DFT results

r2SCAN on r2SCAN+rVV10 geometries predicts that a B atom (in B2H6; bonded to 4 H) of reacted B2H6 (rearranged) on amorphous Si3N4 with 4.3 NH2 and 4.3 NH per nm² (coverage 0.86 per nm²) (remark: one small patch, and a learned potential made the glass; the surface is metastable, as it has a lower form; other products may be lower) has an atoms-in-molecules (AIM) charge on B in the ground state of 1.76 e, a Bader charge on B in the core-hole state, including the charge of the hole of -0.04 e and a core-hole-induced increase in the adsorbate's Bader electron count (overestimates CT) of 0.13.

r2SCAN predicts that a vacancy of B next to a vacancy of N in BN in F-43m (charge -2) (remark: the vacancy's electrons may be shared out unevenly) has an average partial charge from Bader analysis of 3 boron atoms 2.0 Å away from the defect center of 1.75 e, an average partial charge from Bader analysis of 3 nitrogen atoms 2.1 Å away from the defect center of -2.20 e, an average partial charge from Bader analysis of 6 boron atoms 2.6 Å away from the defect center of 2.20 e, a q_Bader(N) for one atom 2.6 Å from the defect center of -2.21 e and an average partial charge from Bader analysis of 3 boron atoms 3.2 Å away from the defect center of 2.20 e.

r2SCAN on r2SCAN+rVV10 geometries gives a B atom (bonded to 3 C, and to O of the surface) of intact adsorbed BMe3 on hydroxylated α-Al2O3(0001), with 15.3 bridging OH per nm² (coverage 0.73 per nm²) an atoms-in-molecules (AIM) charge on B in the ground state of 2.01 e, a Bader charge on B in the core-hole state, including the charge of the hole of 0.38 e and a core-hole-induced increase in the adsorbate's Bader electron count (overestimates CT) of 0.37.

r2SCAN gives interstitial B in α-quartz SiO2 in P3221 (charge +1, atom: B with 3 O at 1.31 to 1.52 Å, part of the defect) (remark: the vacancy's electrons may be shared out unevenly) a QTAIM atomic charge of B in the ground state of 2.37 e.